First-principles data

aluminium antimonide [#136]
functional: r2SCAN+D3(BJ)
calculated energy band gap: 1.1 eV
observed: AlSb (F-43m): band gap 1.62 eV (300 K)

W3Mo2Ge2Si8 [#12]
functional: HSE06
calculated energy band gap: 0.0 eV

InGaPSb [Cm], (010) surface, 10.6 Å film
functional: HSE06
calculated energy band gap: 1.3 eV

AuAsO4 (100) [#82], 12.1-Å-thick slab
functional: HSEsol+SOC
calculated energy band gap: 3.4 eV

SnGeTe3 (010) [#46], 18.9-Å-thick slab
functional: HSE06
calculated energy band gap: 0.0 eV

MnP-type rhodium monoarsenide (100), 14.1-Å-thick slab
functional: TM
calculated energy band gap: 0.0 eV
observed: bulk RhAs (B31, Pnma): band gap 0 eV (a metal, no gap)

ZrSn3TeS7 [Pm]
functional: HSE06+D3(BJ)
calculated energy band gap: 0.0 eV

W2Fe3P (10-10) [#194], 8.2-Å-thick slab
functional: HSE06
calculated energy band gap: 0.0 eV